DFT results

FeBi in P4/nmm
functional: r2SCAN+rVV10
total magnetic moment per atom: 0.00 μB per atom

Sn2OS3 in C2/m
functional: r2SCAN+rVV10
total magnetic moment per atom: 0.00 μB per atom